First-principles data

[MGGAC] hexagonal Hf3Zr3GaBi2 [P-62m, no. 189], under biaxial strain of +1.5% in the (11-20) plane: density of states N(E) averaged over approximately E_F ± 0.2 eV = 0.320 states/eV per atom
[MN15-L] trigonal Cr2NbWN4 [P3m1, no. 156]: density of states N(E) averaged over approximately E_F ± 0.2 eV = 0.357 states/eV per atom
[HSE06] HgSnSeTe [Amm2]: density of states N(E) averaged over approximately E_F ± 0.2 eV = 0.312 states/eV per atom
[HSE06] rhombohedral RuZrWN2 [R3m, no. 160]: density of states N(E) averaged over approximately E_F ± 0.2 eV = 0.277 states/eV per atom